First-principles data

hexagonal Au5 Sc1 (P-62m, No. 189) | DFT (PBEsol) | ρλ product along [001]: 9.451 10⁻¹⁶ Ω m² | Hill-averaged Poisson ratio: 0.385 | polycrystalline longitudinal sound velocity: 3.528 km/s | aggregate shear-wave velocity V_S: 1.527 km/s | elastic Debye temperature θ_D: 198.4 K
tetragonal B2 Ba1 Rh2 (I4/mmm, No. 139) | r2SCAN meta-GGA | ρλ product along [001]: 46.01 10⁻¹⁶ Ω m²
Ca4SbAs (P4/mmm) | r2SCAN meta-GGA | ρλ product along [001]: 26.28 10⁻¹⁶ Ω m²
tetragonal Cd2 Ti1 (P4/nmm, No. 129) | DFT (PBEsol) | ρλ product along [001]: 17.40 10⁻¹⁶ Ω m² | Hill-averaged Poisson ratio: 0.355 | polycrystalline longitudinal sound velocity: 3.852 km/s | aggregate shear-wave velocity V_S: 1.826 km/s | elastic Debye temperature θ_D: 229.5 K
tetragonal Hf1 N1 Sc1 Zr2 (P4/mmm, No. 123) | r2SCAN meta-GGA | ρλ product along [001]: 18.66 10⁻¹⁶ Ω m²
TiSiSb (P4/nmm) | r2SCAN meta-GGA | ρλ product along [001]: 37.16 10⁻¹⁶ Ω m²
ScRh3B2 (P6/mmm), on the lattice of YRh3B2 | DFT (PBEsol) | ρλ product along [001]: 5.865 10⁻¹⁶ Ω m²
BaZn2SiSn (I4mm) | r2SCAN meta-GGA | ρλ product along [001]: 42.87 10⁻¹⁶ Ω m²
tetragonal Sr1 Zn2 (P4/nmm, No. 129), constrained to the SrAl2 lattice | r2SCAN meta-GGA (remark: doubtful: two programs disagree under PBEsol) | ρλ product along [001]: 37.06 10⁻¹⁶ Ω m²
tetragonal Ga2 La1 Pd1 Si1 (I4mm, No. 107) | r2SCAN meta-GGA | ρλ product along [001]: 20.29 10⁻¹⁶ Ω m²
hexagonal close-packed rhodium, P = 4 GPa | r2SCAN meta-GGA | ρλ product along [001]: 2.668 10⁻¹⁶ Ω m²
Mg4ZnAl (I422) | r2SCAN meta-GGA | ρλ product along [001]: 10.55 10⁻¹⁶ Ω m²
trigonal C1 Ge1 Si2 (P3m1, No. 156), (0001) in-plane biaxial strain of +0.8% | DFT (PBEsol) | ρλ product along [001]: 53.04 10⁻¹⁶ Ω m² | E_strained − E_unstrained: 0.984 meV atom⁻¹ | mean in-plane stress σ_∥ (positive = tensile): 1.425 GPa
tetragonal Lu1 Sn1 Ti1 (P4/nmm, No. 129) | DFT (PBEsol) | ρλ product along [001]: 45.85 10⁻¹⁶ Ω m²
body-centered cubic vanadium, under uniaxial strain of -0.75% in the [111] direction | r2SCAN meta-GGA | ρλ product along [001]: 3.533 10⁻¹⁶ Ω m² | E_strained − E_unstrained: 0.216 meV atom⁻¹ | axial stress under uniaxial loading (tensile positive): -0.377 GPa
hexagonal Mg5 Pd1 (P-62m, No. 189) | DFT (PBEsol) | ρλ product along [001]: 10.66 10⁻¹⁶ Ω m²
tetragonal C1 Ti1 V1 (P4/nmm, No. 129) | r2SCAN meta-GGA | ρλ product along [001]: 11.29 10⁻¹⁶ Ω m²
tetragonal Au1 Ca1 Ge1 Zn2 (I4mm, No. 107) | r2SCAN meta-GGA | ρλ product along [001]: 10.86 10⁻¹⁶ Ω m²
rhombohedral Ag1 Ru2 (R32, No. 155) | DFT (PBEsol) | ρλ product along [001]: 13.40 10⁻¹⁶ Ω m²
MgRh2CuB (P4/mmm), on the lattice of MgRh2PtB | r2SCAN meta-GGA (remark: doubtful: two programs disagree under PBEsol) | ρλ product along [001]: 42.20 10⁻¹⁶ Ω m²
Pd2In (R3m) | r2SCAN+D3(BJ)-ATM | ρλ product along [001]: 12.00 10⁻¹⁶ Ω m²
SrCaLa2Au (P4/mmm), on the lattice of SrCaLa2Rh | r2SCAN meta-GGA | ρλ product along [001]: 19.13 10⁻¹⁶ Ω m²
rhombohedral C2 Nb1 Sc1 (R-3m, No. 166), constrained to the TiNbC2 lattice | r2SCAN meta-GGA | ρλ product along [001]: 25.64 10⁻¹⁶ Ω m²
rhombohedral N1 Sn1 Zr2 (R3m, No. 160), constrained to the Ti2SnN lattice | DFT (PBEsol) (remark: doubtful) | ρλ product along [001]: 28.23 10⁻¹⁶ Ω m²